PBEsol gives RaMnSbF(101) surface (P4/nmm) (8.2 Å film) (remark: not the ground state) a density of states within about 0.2 eV of the Fermi energy of 0.508 states/eV per atom, a spin polarization near E$_{F}$ of 17.02 % and a maximum spin magnetic moment on a single atom of 3.613 μ_B. r²SCAN+rVV10 gives the (11-20) surface of RhNi2Te6 (P-31m) (10.1 Å film) a density of states within about 0.2 eV of the Fermi energy of 0.528 states/eV per atom. BEEF-vdW gives Nb2W2Mo (Fmm2) a density of states within about 0.2 eV of the Fermi energy of 0.555 states/eV per atom. r²SCAN+rVV10 gives the (100) surface of Zr2Co2Au (P4/mbm) (10.3 Å film) a density of states within about 0.2 eV of the Fermi energy of 1.055 states/eV per atom. r²SCAN+rVV10 predicts that Pt$_{2}$NiCuAl$_{6}$(010) surface (Cm) (6.2 Å film) (remark: doubtful) has a density of states within about 0.2 eV of the Fermi energy of 0.391 states/eV per atom. LDA predicts that Au$_{2}$AgAl(110) surface (P4/mmm) (8.7 Å film) (remark: doubtful) has a density of states within about 0.2 eV of the Fermi energy of 0.337 states/eV per atom. r2SCAN gives the (100) surface of CoCu3Al5 (I-4m2) (6.0 Å film) a density of states within about 0.2 eV of the Fermi energy of 0.311 states/eV per atom, a spin polarization near E$_{F}$ of 0.48 % and a maximum spin magnetic moment on a single atom of 1.073 μ_B. GAM predicts that BaFe$_{2}$H$_{6}$(10$\bar{1}$1) surface (P6/mmm) (12.3 Å film) has a density of states within about 0.2 eV of the Fermi energy of 0.264 states/eV per atom, a spin polarization near E$_{F}$ of -60.09 % and a maximum spin magnetic moment on a single atom of 2.998 μ_B. HSE03 gives the (0001) surface of Rh2Pd3 (R-3m) (11.1 Å film) a density of states within about 0.2 eV of the Fermi energy of 1.519 states/eV per atom. optB86b-vdW predicts that a (100) film of HfAgZn (about 8 Å thick (on the ordered crystal's own axes)) has a density of states within about 0.2 eV of the Fermi energy of 0.831 states/eV per atom. HSE06 gives Hf$_{4}$Se(100) surface (I$\bar{4}$2d) (8.2 Å film) a density of states within about 0.2 eV of the Fermi energy of 0.856 states/eV per atom. r2SCAN gives Zr$_{5}$Mo(110) surface (P4/mmm) (9.3 Å film) a density of states within about 0.2 eV of the Fermi energy of 1.159 states/eV per atom. PBEsol predicts that the (100) surface of Ag4ZnIn2 (C2/m) (5.8 Å film) (remark: doubtful) has a density of states within about 0.2 eV of the Fermi energy of 0.423 states/eV per atom. optB86b-vdW predicts that Cr(111) surface (Pm$\bar{3}$n) (6.8 Å film) has a density of states within about 0.2 eV of the Fermi energy of 1.222 states/eV per atom. vdW-DF-C09 predicts that the (110) surface of TaMnCo2 (Fm-3m) (4.2 Å film) has a density of states within about 0.2 eV of the Fermi energy of 0.863 states/eV per atom, a spin polarization near E$_{F}$ of -13.51 % and a maximum spin magnetic moment on a single atom of 3.560 μ_B. r²SCAN+SOC predicts that the (100) surface of SrMgAu5 (I-4m2) (7.1 Å film) has a density of states within about 0.2 eV of the Fermi energy of 0.330 states/eV per atom. LDA predicts that Sc$_{6}$RuGa$_{2}$ (P$\bar{6}$2m) has a density of states within about 0.2 eV of the Fermi energy of 1.218 states/eV per atom. PBEsol gives ScZrBi (P4/nmm) a density of states within about 0.2 eV of the Fermi energy of 0.920 states/eV per atom, a Hill shear modulus of 29.11 GPa, an aggregate Young's modulus Y (VRH) of 78.27 GPa, a C$_{11}$ of 97.19 GPa, a C$_{12}$ of 75.85 GPa and a C$_{13}$ of 65.52 GPa. PBEsol predicts that Zr$_{2}$TiN (Immm) has a density of states within about 0.2 eV of the Fermi energy of 0.763 states/eV per atom and an avg. Fermi velocity v$_{F}$ of 2.924 10⁵ m/s. MS-PBEl predicts that Er$_{2}$O$_{2}$Se (P$\bar{3}$m1) has a density of states within about 0.2 eV of the Fermi energy of 2.034 states/eV per atom, a spin polarization near E$_{F}$ of -97.43 % and a maximum spin magnetic moment on a single atom of 2.792 μ_B. r²SCAN+D3(BJ) gives Ca$_{3}$RhIn$_{3}$Ge$_{2}$ (P$\bar{6}$2m) a density of states within about 0.2 eV of the Fermi energy of 0.582 states/eV per atom. HSE06 predicts that Ti$_{3}$Ir$_{2}$Zn$_{3}$(10$\bar{1}$0) surface (P$\bar{6}$2m) (18.1 Å film) has a density of states within about 0.2 eV of the Fermi energy of 0.540 states/eV per atom. r2SCAN predicts that the (110) surface of Ir2InGa (P4/mmm) (6.3 Å film) has a density of states within about 0.2 eV of the Fermi energy of 0.711 states/eV per atom. PBEsol predicts that HfRuPtSi2 (I-4m2) has a density of states within about 0.2 eV of the Fermi energy of 0.357 states/eV per atom, a Hill shear modulus of 95.10 GPa, an aggregate Young's modulus Y (VRH) of 248.5 GPa, a C$_{11}$ of 327.4 GPa, a C$_{12}$ of 164.3 GPa and a C$_{13}$ of 140.9 GPa.